{"compound": "SnPd2Y", "system": "film, in (110) orientation,, about 7 Å thick, with gold in place of the outermost palladium", "method": "LDA", "workfunction [eV]": 4.12}
{"compound": "MgPt3", "space_group": "Pm-3m", "method": "PBEsol", "DOS within ~0.4 eV of EF [states/eV per atom]": 0.749}
{"compound": "AlGaNP(11-20) surface", "space_group": "P3m1, no. 156", "system": "5.2 Å thick film", "method": "PBEsol+D3(BJ)", "IP [eV]": 5.44}
{"compound": "TiRu4Rh3", "space_group": "Pmm2, no. 25", "method": "PET-OMat-S (machine-learned potential)", "Debye temperature from elastic constants [K]": 455.0}
{"compound": "InBa(010) surface", "space_group": "Cmcm, no. 63", "system": "18.7 Å thick film", "method": "r2SCAN", "workfunction [eV]": 2.07}
{"compound": "AuPt5V4(110) surface", "space_group": "P4/mmm, no. 123", "system": "7.6 Å thick film", "method": "r2SCAN", "surface energy [J/m²]": 2.55}
{"compound": "CaPd4Au8", "space_group": "C2/m", "system": "neutral Ca-on-Pd antisite, 26-atom cell", "method": "HSEsol", "DOS within ~0.4 eV of EF [states/eV per atom]": 0.280}
{"compound": "Au4Sc2MgSr", "space_group": "R-3m, no. 166", "system": "Hf at the Sc position, 1/8 substitution", "method": "PBEsol", "substitution energy [eV]": 0.74}
{"compound": "BGe11N16", "space_group": "P1, no. 1", "method": "r2SCAN+D3(BJ)-ATM", "highest spin magnetic moment among all atomic sites [μ_B]": 0.279}
{"compound": "SnInAu2Ba", "space_group": "I-4m2, no. 119", "method": "HSE06", "DOS within ~0.2 eV of EF [states/eV per atom]": 0.385}
{"compound": "TiNb2Si3Ge3", "space_group": "C2", "method": "optB86b-vdW", "DOS within ~0.4 eV of EF [states/eV per atom]": 0.308}
{"compound": "Ti2In", "space_group": "Cmcm", "system": "Ga substituting for In, 1 in 12", "method": "PET-OMat-S (machine-learned potential)", "substitution energy [eV]": -0.51}
{"compound": "Pd5MgTe", "space_group": "P4/mmm, no. 123", "system": "neutral vacant Te site, 28-atom supercell", "method": "r2SCAN+SOC", "DOS within ~0.4 eV of EF [states/eV per atom]": 0.497}
{"compound": "Sn2NbSe2S4", "space_group": "C2/m, no. 12", "method": "HSE06+D3(BJ)", "calculated Eg [eV]": 0.00}
{"compound": "V2CoPd", "space_group": "P4/mmm", "system": "Cd substituting for Pd, 1 in 8", "method": "PBEsol", "DOS within ~0.4 eV of EF [states/eV per atom]": 1.065}
{"compound": "Y3CuAl5", "system": "(10-10) film, about 12 Å thick (on the ordered crystal's own axes)", "method": "HSE06", "DOS within ~0.2 eV of EF [states/eV per atom]": 0.327}
{"compound": "stannite SnCdCu2S4", "space_group": "I-42m, no. 121", "system": "Si at the Sn position, 1/4 substitution", "method": "MS1", "calculated widest DOS gap near the Fermi level EF [eV]": 0.468, "calculated gap between the highest occupied and lowest unoccupied levels [eV]": 0.468, "experiment": "undoped SnCdCu2S4 (tetragonal, I-42m): band gap 1.39 eV"}
{"compound": "TaV3N3", "space_group": "C2/m", "method": "PBEsol", "DOS within ~0.4 eV of EF [states/eV per atom]": 0.627, "ΔE_mix vs. I4/mmm V4N3 and I4/mmm Ta4N3 [meV/atom]": 30.71}
{"compound": "chalcopyrite InCuSe2", "space_group": "I-42d, no. 122", "system": "Te at the In position, 1/8 substitution", "method": "r2SCAN+D3(BJ)", "remark": "doubtful: it includes the strain energy of another functional's geometry", "substitution energy [eV]": 3.00}
{"compound": "NbNiP2", "space_group": "P63/mmc, no. 194", "system": "Ta at the Nb position, 1/8 substitution", "method": "PBEsol", "DOS within ~0.4 eV of EF [states/eV per atom]": 0.395}
{"compound": "AgRbI2(100) surface", "space_group": "I-4m2, no. 119", "system": "4.5 Å thick film", "method": "HSE06", "average distance from each atom to its closest neighbor [Å]": 2.925, "z_max − z_min of the slab's atomic positions [Å]": 5.216, "min. internuclear distance [Å]": 2.698}
{"compound": "ε-In2S3", "system": "Re at the In position, 1/12 substitution", "method": "PET-OMat-S (machine-learned potential)", "substitution energy [eV]": 1.38}
{"compound": "Al2ScYN4", "space_group": "P2/m, no. 10", "system": "neutral Sc-on-Al antisite defect (site 2 of 2), 32-atom supercell, elemental reference states", "method": "PBEsol", "defect formation energy [eV]": -0.98}
{"compound": "BiScSe", "space_group": "P4/nmm, no. 129", "system": "neutral interstitial O atom, 24-atom supercell, elemental reference states", "method": "PBEsol", "defect formation energy [eV]": -3.67}
{"compound": "CsCNSe", "space_group": "Pnma", "method": "HSEsol", "calculated Eg^dir [eV]": 4.686}
{"compound": "BiMnS2Cl", "space_group": "Pnma, no. 62", "system": "neutral Bi-on-Mn antisite defect, 40-atom supercell", "method": "r2SCAN", "remark": "not the ground state", "calculated widest DOS gap near the Fermi level EF [eV]": 0.454, "calculated gap between the highest occupied and lowest unoccupied levels [eV]": 0.375}
{"compound": "RuCaBN", "space_group": "P4/nmm, no. 129", "system": "Ir at the Ru position, doped with 12.5% iridium", "method": "r2SCAN+rVV10", "DOS within ~0.4 eV of EF [states/eV per atom]": 0.453}
{"compound": "TiHf5N5(100) surface", "space_group": "C2/m, no. 12", "system": "14.1 Å thick film", "method": "HSEsol", "DOS within ~0.2 eV of EF [states/eV per atom]": 0.314}
{"compound": "ordered W0.5Mo0.5S1.5Se0.5", "space_group": "Imm2, no. 44", "system": "neutral vacant Mo site (site 2 of 2), 24-atom supercell", "method": "rVV10", "calculated gap between the highest occupied and lowest unoccupied levels [eV]": 0.000}
{"compound": "Al3B2P4As", "space_group": "Cm, no. 8", "system": "Si at the Al position (next to 1 As and 3 P), 1/21 substitution", "method": "PET-MAD-S 1.6 (machine-learned potential)", "substitution energy [eV]": 0.58}
{"compound": "MnCuNaSe2", "space_group": "Cm, no. 8", "method": "HSE06", "calculated widest DOS gap near the Fermi level EF [eV]": 1.747, "calculated gap between the highest occupied and lowest unoccupied levels [eV]": 1.747, "highest spin magnetic moment among all atomic sites [μ_B]": 4.398}
{"compound": "InSb3S6", "space_group": "P21/m, no. 11", "system": "nanosheet, 1 ML", "method": "LDA", "effective mass of electrons [mₑ]": 0.37}